First-principles data

WNb2Mo3 (Amm2) / WC / near-Fermi-level density of states (DOS, window half-width ≈ 0.2 eV): 0.520 states/eV per atom
FeNi3Al4 (P4/mmm), -1.2% biaxial strain in the (100) plane / SCAN+rVV10 / near-Fermi-level density of states (DOS, window half-width ≈ 0.2 eV): 0.522 states/eV per atom / strain energy per atom: 1.987 meV atom⁻¹ / half-trace of the in-plane stress tensor (compression negative): -2.487 GPa
MoAl2 (No. 123) / DFT-HSE06 / near-Fermi-level density of states (DOS, window half-width ≈ 0.2 eV): 0.347 states/eV per atom / average Fermi velocity: 3.753 10⁵ m/s
Nb4W (I4/m), +1.5% biaxial strain in the (001) plane / DFT-HSE06 / near-Fermi-level density of states (DOS, window half-width ≈ 0.2 eV): 0.946 states/eV per atom / strain energy per atom: 3.943 meV atom⁻¹ / half-trace of the in-plane stress tensor (compression negative): 1.843 GPa
NaAgAsCl6 (No. 5) / DFT-PBEsol (remark: doubtful: the average over energy may be far from the value at the Fermi level itself, and can even change the other way) / near-Fermi-level density of states (DOS, window half-width ≈ 0.2 eV): 0.559 states/eV per atom
VS2 (No. 186) / r²SCAN+D3(BJ)-ATM (remark: not the ground state; doubtful) / near-Fermi-level density of states (DOS, window half-width ≈ 0.2 eV): 0.735 states/eV per atom
NbAsP (No. 129), keeping the HfAsP lattice / DFT (LDA) / near-Fermi-level density of states (DOS, window half-width ≈ 0.2 eV): 0.427 states/eV per atom
ZrMoSe3Te (P3m1) / DFT (LDA) / near-Fermi-level density of states (DOS, window half-width ≈ 0.2 eV): 0.413 states/eV per atom
SrRh2As2 (No. 139) / DFT-r2SCAN / near-Fermi-level density of states (DOS, window half-width ≈ 0.2 eV): 0.621 states/eV per atom / direction-averaged Drude plasma frequency: 4.236 eV / free-carrier plasma energy in the ab plane: 4.220 eV / ħω_p,c: 4.269 eV / direction-averaged ρλ: 14.60 10⁻¹⁶ Ω m² / ρ_0λ within the basal plane: 13.99 10⁻¹⁶ Ω m²
Ti6N (No. 162), ε_biax = +1% in the (0001) plane / MS-PBEl / near-Fermi-level density of states (DOS, window half-width ≈ 0.2 eV): 0.747 states/eV per atom / strain energy per atom: 2.631 meV atom⁻¹ / half-trace of the in-plane stress tensor (compression negative): 2.821 GPa
ScTi4Cu (No. 123) / DFT-r2SCAN / near-Fermi-level density of states (DOS, window half-width ≈ 0.2 eV): 0.774 states/eV per atom / direction-averaged Drude plasma frequency: 2.943 eV / free-carrier plasma energy in the ab plane: 3.106 eV / ħω_p,c: 2.586 eV / direction-averaged ρλ: 17.43 10⁻¹⁶ Ω m² / ρ_0λ within the basal plane: 15.31 10⁻¹⁶ Ω m²
Ga3BNSb3 (No. 38) / vdW-DF2 / near-Fermi-level density of states (DOS, window half-width ≈ 0.2 eV): 0.260 states/eV per atom / G_Hill: 26.85 GPa / E_VRH: 67.65 GPa / VRH Poisson's ratio: 0.260 / longitudinal wave velocity of the polycrystalline aggregate: 3.999 km s⁻¹ / isotropic aggregate V_S: 2.278 km s⁻¹
Pd5SnSe2 (No. 139), +3% (001) biaxial strain, out-of-plane dimension fixed / r²SCAN+D3(BJ) / near-Fermi-level density of states (DOS, window half-width ≈ 0.2 eV): 0.501 states/eV per atom / half-trace of the in-plane stress tensor (compression negative): 3.664 GPa
Cu2Au2Ag (No. 15), ε_biax = +0.75% in the (001) plane / DFT-r2SCAN / near-Fermi-level density of states (DOS, window half-width ≈ 0.2 eV): 0.265 states/eV per atom / strain energy per atom: 0.958 meV atom⁻¹ / half-trace of the in-plane stress tensor (compression negative): 1.262 GPa
WSi2C3 (No. 44), -0.75% uniaxial deformation along [001] / DFT-r2SCAN / near-Fermi-level density of states (DOS, window half-width ≈ 0.2 eV): 0.377 states/eV per atom / strain energy per atom: 0.472 meV atom⁻¹ / σ_uniaxial (tensile > 0): -1.845 GPa
Zr4CO3 (No. 10), keeping the Zr4CN3 lattice / DFT (LDA) / near-Fermi-level density of states (DOS, window half-width ≈ 0.2 eV): 0.381 states/eV per atom
VPd3 (No. 221), ε_biax = +1.6% in the (111) plane / SCAN+rVV10 (remark: not the ground state) / near-Fermi-level density of states (DOS, window half-width ≈ 0.2 eV): 1.157 states/eV per atom / average Fermi velocity: 2.342 10⁵ m/s / electron spin polarization in an energy window around E_F: 79.79 % / max. atomic spin moment m_s: 1.619 μ_B / half-trace of the in-plane stress tensor (compression negative): 5.495 GPa
ordered YP0.25Sb0.75 (No. 65), keeping the Sc4PSb3 lattice / DFT-PBEsol / near-Fermi-level density of states (DOS, window half-width ≈ 0.2 eV): 0.163 states/eV per atom
D022 VNi3 (No. 139), +1.5% (001) biaxial strain, out-of-plane dimension fixed / DFT-PBEsol / near-Fermi-level density of states (DOS, window half-width ≈ 0.2 eV): 0.678 states/eV per atom / average Fermi velocity: 2.657 10⁵ m/s / strain energy per atom: 7.873 meV atom⁻¹ / half-trace of the in-plane stress tensor (compression negative): 7.511 GPa
V2Co3 (No. 139), 8 GPa / DFT-PBEsol / near-Fermi-level density of states (DOS, window half-width ≈ 0.2 eV): 0.953 states/eV per atom / electron spin polarization in an energy window around E_F: -18.54 % / max. atomic spin moment m_s: 1.097 μ_B
InBSb2 (No. 115), -1.6% uniaxial deformation along [001] / DFT-PBEsol / near-Fermi-level density of states (DOS, window half-width ≈ 0.2 eV): 0.122 states/eV per atom / strain energy per atom: 1.486 meV atom⁻¹ / σ_uniaxial (tensile > 0): -1.179 GPa
ScNbCo4 (No. 216) / AM05 / near-Fermi-level density of states (DOS, window half-width ≈ 0.2 eV): 1.297 states/eV per atom
NbPt2 (No. 71) / WC / near-Fermi-level density of states (DOS, window half-width ≈ 0.2 eV): 0.547 states/eV per atom / average Fermi velocity: 6.152 10⁵ m/s
MgRuAgSi (No. 216) / AM05 / near-Fermi-level density of states (DOS, window half-width ≈ 0.2 eV): 0.487 states/eV per atom / average Fermi velocity: 6.053 10⁵ m/s
elpasolite-type Cs2KAgF6 / DFT-r2SCAN (remark: doubtful: a missing or small moment may come from starting with too little spin, or none) / near-Fermi-level density of states (DOS, window half-width ≈ 0.2 eV): 1.048 states/eV per atom
LaYPdCu (No. 38) / optB88-vdW / near-Fermi-level density of states (DOS, window half-width ≈ 0.2 eV): 0.835 states/eV per atom / average Fermi velocity: 3.578 10⁵ m/s
CdPt5Sb (P4/mmm) / DFT-PBEsol / near-Fermi-level density of states (DOS, window half-width ≈ 0.2 eV): 0.432 states/eV per atom / G_Hill: 64.39 GPa / E_VRH: 174.5 GPa / c11: 256.7 GPa / c12: 180.2 GPa / c13: 166.8 GPa
La2AlGe (No. 38) / DFT (LDA) / near-Fermi-level density of states (DOS, window half-width ≈ 0.2 eV): 0.968 states/eV per atom / average Fermi velocity: 2.502 10⁵ m/s
BaPtCu4 (No. 187) / SCAN / near-Fermi-level density of states (DOS, window half-width ≈ 0.2 eV): 0.297 states/eV per atom
MgPd5Se (No. 123) / MS-B86bl / near-Fermi-level density of states (DOS, window half-width ≈ 0.2 eV): 0.268 states/eV per atom
LaAl2Si2 (No. 164), +3% (0001) biaxial strain, out-of-plane dimension fixed / DFT-HSE06 / near-Fermi-level density of states (DOS, window half-width ≈ 0.2 eV): 0.320 states/eV per atom / strain energy per atom: 20.03 meV atom⁻¹ / half-trace of the in-plane stress tensor (compression negative): 4.567 GPa
Ga2FeAsS3 (Cm), on the lattice of Ga2AlAsS3 / DFT-r2SCAN / near-Fermi-level density of states (DOS, window half-width ≈ 0.2 eV): 0.182 states/eV per atom / electron spin polarization in an energy window around E_F: -65.31 % / max. atomic spin moment m_s: 3.655 μ_B